Relaxed structures from a DFT study of these cases:
- HfCl4 adsorbed on a full inhibitor layer of isopropanol (bound by iPrOH → C3H7O* + ½ H2; 3.4 per nm²) on bare Cu(111)
- the reaction HfCl4 → HfCl3* + Cl* at a full inhibitor layer of isopropanol (bound by iPrOH → C3H7O* + ½ H2; 3.4 per nm²) on bare Cu(111)
- the reaction [C3H7O]* + HfCl4 → Cl* + [C3H7O]HfCl3 at a full inhibitor layer of isopropanol (bound by iPrOH → C3H7O* + ½ H2; 3.4 per nm²) on bare Cu(111)
- HfCl4 adsorbed on a full inhibitor layer of isopropanol (bound by iPrOH → C3H7O* + ½ H2; 3.4 per nm²), less one molecule per cell, on bare Cu(111)
- the reaction HfCl4 → HfCl3* + Cl* at a full inhibitor layer of isopropanol (bound by iPrOH → C3H7O* + ½ H2; 3.4 per nm²), less one molecule per cell, on bare Cu(111)

They can include metastable forms and reference structures, such as a clean host or a free molecule. Learned potentials proposed many of the starting structures, and made any amorphous part.

A slab (C15Cl4Cu108H35HfO5), relaxed in r2SCAN+rVV10 with the first 54 atoms held:
168
Lattice="13.0813 0 0 -6.5407 11.3288 0 0 0 27.5" pbc="T T F"
Cu 2.907 0 6
Cu 7.267 0 6
Cu 11.628 0 6
Cu 0.727 1.259 6
Cu 5.087 1.259 6
Cu 9.448 1.259 6
Cu -1.454 2.518 6
Cu 2.907 2.518 6
Cu 7.267 2.518 6
Cu 0.727 3.776 6
Cu 5.087 3.776 6
Cu 9.448 3.776 6
Cu -1.454 5.035 6
Cu 2.907 5.035 6
Cu 7.267 5.035 6
Cu -3.634 6.294 6
Cu 0.727 6.294 6
Cu 5.087 6.294 6
Cu -1.454 7.553 6
Cu 2.907 7.553 6
Cu 7.267 7.553 6
Cu -3.634 8.811 6
Cu 0.727 8.811 6
Cu 5.087 8.811 6
Cu -5.814 10.07 6
Cu -1.453 10.07 6
Cu 2.907 10.07 6
Cu 1.454 0 8.055
Cu 5.814 0 8.055
Cu 10.174 0 8.055
Cu -0.727 1.259 8.055
Cu 3.634 1.259 8.055
Cu 7.994 1.259 8.055
Cu 1.454 2.518 8.055
Cu 5.814 2.518 8.055
Cu 10.174 2.518 8.055
Cu -0.727 3.776 8.055
Cu 3.634 3.776 8.055
Cu 7.994 3.776 8.055
Cu -2.907 5.035 8.055
Cu 1.454 5.035 8.055
Cu 5.814 5.035 8.055
Cu -0.727 6.294 8.055
Cu 3.634 6.294 8.055
Cu 7.994 6.294 8.055
Cu -2.907 7.553 8.055
Cu 1.454 7.553 8.055
Cu 5.814 7.553 8.055
Cu -5.087 8.811 8.055
Cu -0.727 8.811 8.055
Cu 3.634 8.811 8.055
Cu -2.907 10.07 8.055
Cu 1.454 10.07 8.055
Cu 5.814 10.07 8.055
Cu 2.169 1.247 10.073
Cu 6.527 1.236 10.107
Cu 10.908 1.241 10.117
Cu -0.008 2.522 10.122
Cu 4.364 2.482 10.106
Cu 8.718 2.512 10.082
Cu 2.168 3.77 10.094
Cu 6.543 3.783 10.105
Cu 10.896 3.77 10.099
Cu -0.011 5.021 10.131
Cu 4.335 5.016 10.091
Cu 8.713 5.032 10.132
Cu -2.201 6.27 10.13
Cu 2.163 6.266 10.099
Cu 6.543 6.277 10.087
Cu 0.003 7.522 10.109
Cu 8.716 7.534 10.083
Cu 4.362 7.556 10.104
Cu -2.175 8.813 10.096
Cu 2.172 8.796 10.075
Cu 6.531 8.8 10.13
Cu -4.391 10.058 10.111
Cu -0.013 10.067 10.1
Cu 4.359 10.062 10.093
Cu -2.175 11.316 10.103
Cu 2.149 11.315 10.106
Cu 6.523 11.306 10.097
Cu 0.74 1.243 12.099
Cu 9.427 1.237 12.103
Cu 2.909 2.474 12.098
Cu 7.269 2.506 12.098
Cu 5.079 3.75 12.112
Cu 9.426 3.725 12.122
Cu 5.06 6.265 12.08
Cu -1.455 7.552 12.121
Cu 2.892 7.553 12.098
Cu 7.239 7.571 12.096
Cu -3.626 8.817 12.088
Cu 0.733 8.786 12.099
Cu 2.87 10.046 12.093
Cu -3.66 11.327 12.101
Cu 11.581 0.027 12.158
Cu 5.049 1.304 12.201
Cu 11.618 2.482 12.152
Cu 0.715 3.686 12.167
Cu 7.209 4.948 12.208
Cu -1.477 5.045 12.163
Cu 2.978 5.015 12.152
Cu -3.588 6.313 12.187
Cu 0.691 6.345 12.199
Cu 5.019 8.734 12.178
Cu -1.49 9.997 12.157
Cu -5.76 10.076 12.203
Cu 0.778 11.315 12.197
O 1.479 4.998 13.457
O 7.946 6.316 13.477
O 5.758 10.035 13.497
O -0.769 11.28 13.495
Cl -1.866 3.906 14.222
H 5.763 7.295 14.644
H 7.932 8.723 14.635
H 3.511 10.774 14.721
H 8.142 3.671 14.814
H 3.577 0.358 14.89
H 12.139 1.013 14.888
H 8.013 1.23 14.872
H 1.921 2.836 14.931
H 3.427 3.781 14.856
C 1.63 4.971 14.89
H 3.283 6.349 14.915
C 7.781 6.589 14.88
H -3.605 7.898 14.915
H 3.747 9.028 14.935
H -0.281 9.067 14.898
H -2.672 9.935 14.865
C 5.571 10.183 14.918
C -0.883 11.125 14.922
H 5.885 5.559 14.965
H 1.684 7.121 15.015
H 0.652 0.262 15.083
H 9.687 1.742 15.086
H 1.065 10.209 15.087
C 6.305 6.536 15.221
C 8.423 7.921 15.198
C 4.101 10.015 15.247
C 2.42 3.743 15.289
H 0.619 4.905 15.301
C 2.277 6.263 15.343
C -2.333 10.885 15.288
C 12.678 0.185 15.362
H 5.986 0.743 15.366
H 8.31 5.797 15.423
H 6.133 9.377 15.4
C 0.03 10.004 15.371
C 8.7 1.741 15.551
C 8.239 3.164 15.79
H 6.103 2.889 15.9
Cl -1.462 6.727 15.987
H 6.137 6.723 16.285
H 8.364 8.148 16.265
H 3.928 10.126 16.321
H 12.596 0.302 16.443
H 2.504 3.678 16.376
H 2.355 6.294 16.432
H -2.46 10.845 16.372
H 8.749 1.187 16.492
C 6.919 3.244 16.535
O 9.229 3.856 16.53
H -0.016 9.87 16.454
H 6.704 4.272 16.824
Hf -2.19 4.658 16.906
H 6.954 2.634 17.44
Cl -0.501 3.108 17.39
Cl -2.667 5.473 19.046

A slab (C12ClCu108H28O4), relaxed in r2SCAN+rVV10 with the first 54 atoms held:
153
Lattice="13.0813 0 0 -6.5407 11.3288 0 0 0 27.5" pbc="T T F"
Cu 2.907 0 6
Cu 7.267 0 6
Cu 11.628 0 6
Cu 0.727 1.259 6
Cu 5.087 1.259 6
Cu 9.448 1.259 6
Cu -1.454 2.518 6
Cu 2.907 2.518 6
Cu 7.267 2.518 6
Cu 0.727 3.776 6
Cu 5.087 3.776 6
Cu 9.448 3.776 6
Cu -1.454 5.035 6
Cu 2.907 5.035 6
Cu 7.267 5.035 6
Cu -3.634 6.294 6
Cu 0.727 6.294 6
Cu 5.087 6.294 6
Cu -1.454 7.553 6
Cu 2.907 7.553 6
Cu 7.267 7.553 6
Cu -3.634 8.811 6
Cu 0.727 8.811 6
Cu 5.087 8.811 6
Cu -5.814 10.07 6
Cu -1.453 10.07 6
Cu 2.907 10.07 6
Cu 1.454 0 8.055
Cu 5.814 0 8.055
Cu 10.174 0 8.055
Cu -0.727 1.259 8.055
Cu 3.634 1.259 8.055
Cu 7.994 1.259 8.055
Cu 1.454 2.518 8.055
Cu 5.814 2.518 8.055
Cu 10.174 2.518 8.055
Cu -0.727 3.776 8.055
Cu 3.634 3.776 8.055
Cu 7.994 3.776 8.055
Cu -2.907 5.035 8.055
Cu 1.454 5.035 8.055
Cu 5.814 5.035 8.055
Cu -0.727 6.294 8.055
Cu 3.634 6.294 8.055
Cu 7.994 6.294 8.055
Cu -2.907 7.553 8.055
Cu 1.454 7.553 8.055
Cu 5.814 7.553 8.055
Cu -5.087 8.811 8.055
Cu -0.727 8.811 8.055
Cu 3.634 8.811 8.055
Cu -2.907 10.07 8.055
Cu 1.454 10.07 8.055
Cu 5.814 10.07 8.055
Cu 2.17 1.244 10.073
Cu 6.526 1.232 10.1
Cu 10.909 1.239 10.119
Cu -0.014 2.519 10.124
Cu 4.362 2.481 10.104
Cu 8.719 2.514 10.092
Cu 2.169 3.771 10.098
Cu 6.537 3.777 10.102
Cu 10.892 3.764 10.1
Cu -0.013 5.019 10.126
Cu 4.331 5.017 10.1
Cu 8.716 5.019 10.13
Cu -2.198 6.269 10.115
Cu 2.166 6.263 10.105
Cu 6.543 6.276 10.095
Cu 0.006 7.523 10.1
Cu 8.711 7.53 10.088
Cu 4.365 7.554 10.109
Cu -2.178 8.815 10.095
Cu 2.174 8.793 10.076
Cu 6.534 8.791 10.145
Cu -4.391 10.055 10.109
Cu -0.017 10.063 10.103
Cu 4.362 10.056 10.097
Cu -2.175 11.312 10.105
Cu 2.151 11.31 10.102
Cu 6.524 11.3 10.096
Cu 0.742 1.243 12.095
Cu 9.424 1.219 12.099
Cu 2.908 2.475 12.099
Cu 7.26 2.496 12.096
Cu 5.068 3.752 12.116
Cu 5.057 6.266 12.094
Cu -1.452 7.556 12.105
Cu 2.898 7.554 12.105
Cu 7.243 7.56 12.142
Cu -3.626 8.816 12.094
Cu 0.737 8.783 12.097
Cu 2.876 10.04 12.098
Cu -3.659 11.324 12.101
Cu 11.583 0.026 12.156
Cu 5.047 1.303 12.185
Cu 11.623 2.482 12.17
Cu 0.714 3.686 12.158
Cu 9.419 3.71 12.155
Cu 7.203 4.936 12.182
Cu -1.467 5.047 12.152
Cu 2.965 5.016 12.182
Cu -3.574 6.318 12.155
Cu 0.688 6.348 12.183
Cu 5.029 8.733 12.201
Cu -1.493 9.994 12.178
Cu -5.748 10.066 12.201
Cu 0.782 11.309 12.184
O 1.419 5.004 13.475
O 7.998 6.238 13.463
O 5.794 10.066 13.504
O -0.748 11.299 13.489
Cl -2.2 3.875 14.071
H 12.416 1.04 14.894
C 1.43 4.997 14.91
C 7.991 6.261 14.897
C 5.715 10.22 14.928
H 3.709 10.998 14.919
C -0.769 11.273 14.922
H 0.893 0.193 14.981
H 3.829 0.88 14.998
H 1.562 2.847 14.984
H 6.033 5.367 15.021
H 1.656 7.14 15.008
H 6.026 7.137 14.992
H -3.271 7.412 14.994
H -4.752 8.385 14.996
H 3.801 9.23 15.02
H 0.986 10.022 15.015
H 3.125 3.682 15.064
H 3.182 6.237 15.074
H -0.55 9.138 15.064
H -2.747 10.436 15.056
H 0.379 5.017 15.229
H 8.492 5.341 15.227
C 12.938 0.184 15.334
H 6.303 0.846 15.257
C 2.082 3.717 15.395
C 2.138 6.243 15.407
C 6.554 6.259 15.381
C -4.296 7.462 15.373
H 6.257 9.373 15.369
C -0.034 10.04 15.41
C 4.262 10.162 15.36
C -2.208 11.325 15.401
H -0.143 0.3 16.421
H 4.176 10.221 16.447
H 4.286 0.033 16.492
H 2.057 3.656 16.486
H 2.119 6.291 16.499
H 6.506 6.276 16.473
H -4.265 7.505 16.464
H 0.012 10.02 16.502

A slab (C12Cl4Cu108H28HfO4), relaxed in r2SCAN+rVV10 with the first 54 atoms held:
157
Lattice="13.0813 0 0 -6.5407 11.3288 0 0 0 25" pbc="T T F"
Cu 2.907 0 6
Cu 7.267 0 6
Cu 11.628 0 6
Cu 0.727 1.259 6
Cu 5.087 1.259 6
Cu 9.448 1.259 6
Cu -1.454 2.518 6
Cu 2.907 2.518 6
Cu 7.267 2.518 6
Cu 0.727 3.776 6
Cu 5.087 3.776 6
Cu 9.448 3.776 6
Cu -1.454 5.035 6
Cu 2.907 5.035 6
Cu 7.267 5.035 6
Cu -3.634 6.294 6
Cu 0.727 6.294 6
Cu 5.087 6.294 6
Cu -1.454 7.553 6
Cu 2.907 7.553 6
Cu 7.267 7.553 6
Cu -3.634 8.811 6
Cu 0.727 8.811 6
Cu 5.087 8.811 6
Cu -5.814 10.07 6
Cu -1.453 10.07 6
Cu 2.907 10.07 6
Cu 1.454 0 8.056
Cu 5.814 0 8.056
Cu 10.174 0 8.056
Cu -0.727 1.259 8.056
Cu 3.634 1.259 8.056
Cu 7.994 1.259 8.056
Cu 1.454 2.518 8.056
Cu 5.814 2.518 8.056
Cu 10.174 2.518 8.056
Cu -0.727 3.776 8.056
Cu 3.634 3.776 8.056
Cu 7.994 3.776 8.056
Cu -2.907 5.035 8.056
Cu 1.454 5.035 8.056
Cu 5.814 5.035 8.056
Cu -0.727 6.294 8.056
Cu 3.634 6.294 8.056
Cu 7.994 6.294 8.056
Cu -2.907 7.553 8.056
Cu 1.454 7.553 8.056
Cu 5.814 7.553 8.056
Cu -5.087 8.811 8.056
Cu -0.727 8.811 8.056
Cu 3.634 8.811 8.056
Cu -2.907 10.07 8.056
Cu 1.454 10.07 8.056
Cu 5.814 10.07 8.056
Cu 2.167 1.247 10.075
Cu 10.92 1.232 10.113
Cu -0.018 2.522 10.135
Cu 4.368 2.483 10.107
Cu 8.696 2.508 10.079
Cu 10.903 3.742 10.093
Cu 2.166 3.772 10.1
Cu 6.557 3.772 10.141
Cu -0.003 5.023 10.104
Cu 4.332 5.014 10.095
Cu 8.713 5.016 10.111
Cu -2.204 6.275 10.093
Cu 2.168 6.262 10.104
Cu 6.545 6.28 10.094
Cu 0.006 7.524 10.098
Cu 8.709 7.532 10.086
Cu 4.36 7.553 10.096
Cu -2.174 8.815 10.089
Cu 2.175 8.798 10.078
Cu 6.537 8.794 10.119
Cu -4.386 10.059 10.102
Cu -0.01 10.073 10.1
Cu 4.359 10.068 10.103
Cu -2.169 11.32 10.098
Cu 2.15 11.313 10.1
Cu 6.515 11.312 10.108
Cu 6.541 1.254 10.155
Cu 0.745 1.248 12.095
Cu 9.437 1.236 12.078
Cu 2.903 2.483 12.094
Cu 9.478 3.721 12.129
Cu 5.066 3.763 12.105
Cu -1.491 5.014 12.099
Cu -3.578 6.276 12.144
Cu 5.056 6.263 12.081
Cu -1.462 7.532 12.089
Cu 2.89 7.554 12.096
Cu 7.245 7.591 12.134
Cu 5.025 8.734 12.142
Cu -3.624 8.808 12.079
Cu 0.733 8.78 12.095
Cu -1.494 9.989 12.144
Cu 2.872 10.047 12.11
Cu -3.656 11.323 12.099
Cu 11.571 0.002 12.217
Cu 5.039 1.302 12.197
Cu 7.294 2.521 12.231
Cu 11.591 2.49 12.244
Cu 0.686 3.714 12.155
Cu 2.963 5.015 12.195
Cu 7.233 4.999 12.185
Cu 0.677 6.34 12.173
Cu -5.751 10.084 12.17
Cu 0.789 11.303 12.214
O 1.407 5.015 13.474
O 8.006 6.343 13.486
O 5.859 9.92 13.501
O -0.771 11.263 13.481
Cl -0.939 2.15 14.566
Hf 9.666 2.255 14.628
Cl 7.272 2.844 14.64
H -2.818 7.168 14.685
H 4.699 7.748 14.686
H 6.914 8.661 14.7
H -1.212 8.961 14.837
C 6.097 9.382 14.824
H -3.024 10.754 14.814
H -0.823 5.08 14.888
C 1.337 5.062 14.914
H 8.885 5.182 14.889
C 8.373 6.146 14.866
H 0.496 9.446 14.906
C -0.9 11.09 14.907
H 3.974 1.127 15.037
H -0.067 6.686 14.981
H 3.454 5.442 15.085
H 2.441 6.899 15.055
H -4.151 8.209 15.225
H 3.985 9.288 15.199
C 4.222 0.099 15.317
H 1.412 4.025 15.266
H 6.354 5.508 15.265
C 0.003 5.649 15.325
C -3.719 7.207 15.307
C 4.86 8.645 15.293
C -0.508 9.675 15.277
H -5.71 11.038 15.343
H 6.337 0.467 15.37
C 2.509 5.871 15.429
Cl 9.267 0.15 15.548
C 7.153 6.064 15.759
C 6.548 10.464 15.777
H 6.783 7.053 16.023
H 5.732 11.146 16.014
H -3.426 7.037 16.346
H 4.953 8.339 16.338
H -0.116 5.629 16.411
H -0.511 9.545 16.362
H -2.448 11.319 16.396
Cl 9.984 3.616 16.541
H 2.516 5.898 16.521
H 7.411 5.538 16.681
H 6.899 10.008 16.707

A slab (C12Cl4Cu108H28HfO4), relaxed in r2SCAN+rVV10 with the first 54 atoms held:
157
Lattice="13.0813 0 0 -6.5407 11.3288 0 0 0 25" pbc="T T F"
Cu 2.907 0 6
Cu 7.267 0 6
Cu 11.628 0 6
Cu 0.727 1.259 6
Cu 5.087 1.259 6
Cu 9.448 1.259 6
Cu -1.454 2.518 6
Cu 2.907 2.518 6
Cu 7.267 2.518 6
Cu 0.727 3.776 6
Cu 5.087 3.776 6
Cu 9.448 3.776 6
Cu -1.454 5.035 6
Cu 2.907 5.035 6
Cu 7.267 5.035 6
Cu -3.634 6.294 6
Cu 0.727 6.294 6
Cu 5.087 6.294 6
Cu -1.454 7.553 6
Cu 2.907 7.553 6
Cu 7.267 7.553 6
Cu -3.634 8.811 6
Cu 0.727 8.811 6
Cu 5.087 8.811 6
Cu -5.814 10.07 6
Cu -1.453 10.07 6
Cu 2.907 10.07 6
Cu 1.454 0 8.056
Cu 5.814 0 8.056
Cu 10.174 0 8.056
Cu -0.727 1.259 8.056
Cu 3.634 1.259 8.056
Cu 7.994 1.259 8.056
Cu 1.454 2.518 8.056
Cu 5.814 2.518 8.056
Cu 10.174 2.518 8.056
Cu -0.727 3.776 8.056
Cu 3.634 3.776 8.056
Cu 7.994 3.776 8.056
Cu -2.907 5.035 8.056
Cu 1.454 5.035 8.056
Cu 5.814 5.035 8.056
Cu -0.727 6.294 8.056
Cu 3.634 6.294 8.056
Cu 7.994 6.294 8.056
Cu -2.907 7.553 8.056
Cu 1.454 7.553 8.056
Cu 5.814 7.553 8.056
Cu -5.087 8.811 8.056
Cu -0.727 8.811 8.056
Cu 3.634 8.811 8.056
Cu -2.907 10.07 8.056
Cu 1.454 10.07 8.056
Cu 5.814 10.07 8.056
Cu 2.171 1.242 10.07
Cu 6.54 1.25 10.146
Cu -0.016 2.517 10.131
Cu 4.367 2.485 10.111
Cu 8.702 2.479 10.107
Cu 2.167 3.768 10.094
Cu 6.542 3.758 10.092
Cu 10.903 3.75 10.074
Cu -0.005 5.016 10.116
Cu 4.332 5.018 10.096
Cu 8.707 5.026 10.064
Cu -2.199 6.27 10.082
Cu 2.162 6.265 10.099
Cu 6.531 6.274 10.074
Cu -0.005 7.519 10.107
Cu 8.713 7.534 10.076
Cu 4.36 7.555 10.106
Cu -2.176 8.81 10.093
Cu 2.171 8.797 10.076
Cu 6.527 8.801 10.099
Cu -4.381 10.052 10.1
Cu -0.009 10.069 10.097
Cu 4.365 10.063 10.11
Cu -2.171 11.314 10.095
Cu 2.163 11.316 10.125
Cu 6.52 11.309 10.095
Cu 10.895 1.24 10.163
Cu 9.42 3.782 12.041
Cu 0.743 1.242 12.092
Cu 2.9 2.472 12.092
Cu 5.074 3.773 12.103
Cu -1.507 5.043 12.102
Cu 7.269 5.051 12.12
Cu 5.1 6.263 12.1
Cu 9.428 6.268 12.143
Cu -1.489 7.517 12.11
Cu 2.903 7.543 12.099
Cu 7.278 7.504 12.095
Cu -3.648 8.757 12.102
Cu 0.728 8.767 12.092
Cu 2.887 10.015 12.094
Cu -3.659 11.307 12.093
Cu 11.613 0.03 12.186
Cu 5.033 1.29 12.186
Cu 9.428 1.268 12.201
Cu 11.61 2.541 12.209
Cu 7.264 2.561 12.193
Cu 0.711 3.706 12.164
Cu 2.977 5.023 12.161
Cu 0.672 6.336 12.194
Cu 5.056 8.709 12.19
Cu -5.744 10.042 12.15
Cu -1.514 9.965 12.15
Cu 0.762 11.288 12.18
O 1.471 5.017 13.471
O 5.845 10.008 13.469
O -0.774 11.248 13.465
Cl 9.196 0.636 14.429
Cl 6.679 3.074 14.516
Cl -1.438 3.186 14.565
H -3.594 7.7 14.706
Hf 9.162 3.25 14.817
H -0.929 8.932 14.83
H 0.672 0.373 14.947
H 3.241 3.627 14.938
C 1.596 5.014 14.906
H 3.427 6.139 14.937
H 1.963 7.142 14.949
H 0.717 9.6 14.893
C 6.098 9.862 14.885
H -2.927 10.538 14.891
C -0.843 11.084 14.896
H 3.911 0.955 15.033
H 1.638 2.86 14.98
H 7.086 6.817 14.979
H 6.991 9.228 14.97
H 4.761 8.185 15.063
O 9.077 5.087 15.214
H 6.339 0.531 15.326
C 2.226 3.707 15.343
H 0.577 5.087 15.305
C 2.409 6.219 15.333
C -0.304 9.718 15.266
C -2.275 11.296 15.342
H 12.045 0.535 15.406
H 4.014 9.76 15.405
C 4.92 9.162 15.527
C 6.384 11.222 15.48
H -2.307 7.018 15.714
C -3.352 7.335 15.711
C 7.348 6.532 16.004
C 8.821 6.179 16.081
H 6.731 5.68 16.291
H 2.282 3.648 16.432
H 2.465 6.286 16.422
H -3.47 8.159 16.418
H -0.289 9.59 16.351
H -2.358 11.223 16.429
H -6.422 11.132 16.533
H 5.094 9.014 16.595
H 7.123 7.369 16.668
Cl 9.141 2.657 17.109
H 9.063 5.831 17.095

A slab (C12Cu108H28O4), relaxed in r2SCAN+rVV10 with the first 54 atoms held:
152
Lattice="13.0813 0 0 -6.5407 11.3288 0 0 0 25" pbc="T T F"
Cu 2.907 0 6
Cu 7.267 0 6
Cu 11.628 0 6
Cu 0.727 1.259 6
Cu 5.087 1.259 6
Cu 9.448 1.259 6
Cu -1.454 2.518 6
Cu 2.907 2.518 6
Cu 7.267 2.518 6
Cu 0.727 3.776 6
Cu 5.087 3.776 6
Cu 9.448 3.776 6
Cu -1.454 5.035 6
Cu 2.907 5.035 6
Cu 7.267 5.035 6
Cu -3.634 6.294 6
Cu 0.727 6.294 6
Cu 5.087 6.294 6
Cu -1.454 7.553 6
Cu 2.907 7.553 6
Cu 7.267 7.553 6
Cu -3.634 8.811 6
Cu 0.727 8.811 6
Cu 5.087 8.811 6
Cu -5.814 10.07 6
Cu -1.453 10.07 6
Cu 2.907 10.07 6
Cu 1.454 0 8.056
Cu 5.814 0 8.056
Cu 10.174 0 8.056
Cu -0.727 1.259 8.056
Cu 3.634 1.259 8.056
Cu 7.994 1.259 8.056
Cu 1.454 2.518 8.056
Cu 5.814 2.518 8.056
Cu 10.174 2.518 8.056
Cu -0.727 3.776 8.056
Cu 3.634 3.776 8.056
Cu 7.994 3.776 8.056
Cu -2.907 5.035 8.056
Cu 1.454 5.035 8.056
Cu 5.814 5.035 8.056
Cu -0.727 6.294 8.056
Cu 3.634 6.294 8.056
Cu 7.994 6.294 8.056
Cu -2.907 7.553 8.056
Cu 1.454 7.553 8.056
Cu 5.814 7.553 8.056
Cu -5.087 8.811 8.056
Cu -0.727 8.811 8.056
Cu 3.634 8.811 8.056
Cu -2.907 10.07 8.056
Cu 1.454 10.07 8.056
Cu 5.814 10.07 8.056
Cu 2.169 1.245 10.077
Cu 6.527 1.239 10.106
Cu 10.905 1.228 10.104
Cu -0.003 2.523 10.113
Cu 4.36 2.484 10.105
Cu 8.713 2.507 10.077
Cu 2.165 3.774 10.106
Cu 6.542 3.779 10.106
Cu 10.892 3.765 10.076
Cu 0.001 5.025 10.107
Cu 4.333 5.018 10.099
Cu 8.709 5.029 10.116
Cu -2.205 6.281 10.106
Cu 2.168 6.269 10.105
Cu 6.542 6.279 10.096
Cu 0.005 7.525 10.103
Cu 8.712 7.53 10.097
Cu 4.365 7.558 10.11
Cu -2.173 8.815 10.102
Cu 2.175 8.8 10.077
Cu 6.536 8.795 10.141
Cu -4.387 10.055 10.109
Cu -0.013 10.069 10.104
Cu 4.366 10.06 10.103
Cu -2.174 11.314 10.105
Cu 2.156 11.32 10.113
Cu 6.524 11.307 10.1
Cu 0.729 1.26 12.101
Cu 9.44 1.258 12.126
Cu 2.901 2.479 12.101
Cu 7.282 2.508 12.104
Cu 11.602 2.51 12.128
Cu 9.458 3.727 12.113
Cu 5.075 3.753 12.117
Cu -1.485 5.003 12.103
Cu 5.056 6.268 12.093
Cu -1.457 7.531 12.115
Cu 2.894 7.557 12.105
Cu 7.244 7.568 12.139
Cu -3.626 8.807 12.096
Cu 0.734 8.781 12.097
Cu 2.876 10.05 12.1
Cu -3.659 11.327 12.102
Cu 11.581 0.054 12.171
Cu 5.05 1.308 12.187
Cu 0.672 3.697 12.186
Cu 7.216 4.941 12.184
Cu 2.968 5.013 12.18
Cu -3.56 6.276 12.187
Cu 0.679 6.336 12.183
Cu 5.025 8.737 12.198
Cu -1.493 9.986 12.18
Cu -5.749 10.075 12.198
Cu 0.792 11.321 12.186
O 1.444 5.01 13.48
O 7.98 6.265 13.472
O 5.787 10.067 13.496
O -0.744 11.297 13.481
C 1.467 5.012 14.913
C 7.964 6.284 14.903
C 5.713 10.183 14.924
H 3.74 11.043 14.941
C -0.762 11.272 14.914
H 0.942 0.084 15.006
H 3.794 0.785 14.994
H 12.501 0.992 14.953
H 1.561 2.86 15.011
H 3.139 3.667 15.045
H 6.033 5.332 15.018
H 5.974 7.099 14.98
H 1.732 7.151 14.996
H -3.331 7.483 15.029
H -4.834 8.415 14.989
H -0.436 9.15 15.04
H 3.76 9.27 14.988
H 1.053 10.111 15.011
H -2.698 10.342 15.047
H 3.241 6.221 15.055
H 6.267 0.868 15.249
H 0.42 5.053 15.243
H 8.487 5.377 15.238
H 6.218 9.302 15.341
C 12.99 0.103 15.366
C 2.105 3.725 15.4
C 2.201 6.248 15.397
C 6.524 6.24 15.379
C 8.717 7.508 15.386
C 0.031 10.073 15.398
C 4.259 10.172 15.355
C -2.2 11.255 15.394
H 4.176 10.2 16.444
H -0.081 0.184 16.456
H 2.106 3.678 16.491
H 2.193 6.304 16.488
H 6.467 6.262 16.47
H -4.358 7.564 16.477
H 0.071 10.046 16.49
H -2.248 11.287 16.485
